Simulation summary

r2SCAN0 predicts that InKCs₂Cl₆ (#225) has a computed band gap of 6.35 eV.
AM05 gives Ga3AlP3As (Cm) a computed band gap of 1.42 eV.
LAK predicts that manganese hexafluorotitanate (#225) has a computed band gap of 2.21 eV.
PBEsol predicts that Rh₂SrB₂N (#139) (external pressure of 5 GPa) has a computed band gap of 0.00 eV.
LDA predicts that ordered ZnS₀.₇₅Te₀.₂₅ (#160) (-4.5% strain along [0001], no Poisson relaxation) has a computed band gap of 0.43 eV.
HSE06 gives CuRu₂W (#123) a computed band gap of 0.00 eV.
optPBE-vdW gives GaSc₂Si₂ (#127) a computed band gap of 0.00 eV.
HISS predicts that HgPbSeTe (#8) has a computed band gap of 0.80 eV.
BEEF-vdW gives AlGa₂InN₂As₂ (#6) (external pressure of 6 GPa) a computed band gap of 0.00 eV.
HSE06 gives CdY₂La (#25) a computed band gap of 0.00 eV.
PBEsol predicts that CoTiGe₂Si₂ (#160) has a computed band gap of 0.00 eV.
LDA (VWN) predicts that Ba2LaRuO6 (R-3) (+1.5% biaxial strain in the (0001) plane) (remark: not the ground state) has a computed band gap of 0.00 eV.
DD-r2SCANH predicts that Cs2K2ZnSb2 (R-3m) has a computed band gap of 2.09 eV.
MS0 gives Ga₅InP₄As₂ (#156) a computed band gap of 0.76 eV.
LDA gives CoSi₂Al₆ (#189) (using the CoGa₂Al₆ cell parameters) a computed band gap of 0.00 eV.
r2SCAN predicts that Al₃GaN₃As (#6) has a computed band gap of 0.00 eV.
SCAN gives Zn₂CdS₃ (#119) a computed band gap of 2.07 eV.
PBEsol gives Ti₃TaSb₂P₂ (#156) (using the ZrTi₃Sb₂P₂ cell parameters) a computed band gap of 0.00 eV.
HSE06 predicts that HfZr4 (Immm) (-1% biaxial strain in the (010) plane) has a computed band gap of 0.00 eV.
r2SCAN+SOC predicts that PtHf (#11) has a computed band gap of 0.00 eV.
r2SCAN predicts that Rh₂CaC₂ (#70) has a computed band gap of 0.00 eV.
PBEsol+D3(BJ) gives CsGeTlCl₆ (#149) a computed band gap of 1.57 eV.
WC predicts that ZnRhV (#129) has a computed band gap of 0.00 eV.
HSE06 gives Ru₉Mo₂Nb (#164) a computed band gap of 0.00 eV.
evGW0@r2SCAN gives orthorhombic antimony selenide a computed band gap of 1.41 eV. As measured, it has a band gap of 1.2 eV (300 K).
HSE12s+SOC predicts that Cu₂AgNi (#99) has a computed band gap of 0.00 eV.
r2SCAN gives VCuO₃ (#63) a computed band gap of 0.00 eV.
rVV10 gives SiH₃I (#36) (external pressure of 4 GPa) a computed band gap of 2.70 eV.
M05-2X predicts that indium arsenate (#63) (using the InVO₄ cell parameters) has a computed band gap of 6.98 eV.
HISS predicts that V2AlC MAX phase (P63/mmc) (-1.5% biaxial strain in the (11-20) plane) has a computed band gap of 0.00 eV. Measurements on unstrained V2AlC (MAX phase, P63/mmc) find a band gap of 0 eV (a metal, no gap).
TPSSh gives Ga₂BP₃ (#156) ((0001) plane strained biaxially by -2.25%) a computed band gap of 1.23 eV.
HSE06 gives Sn₂Ge₃Se₂S₃ (#8) a computed band gap of 0.25 eV.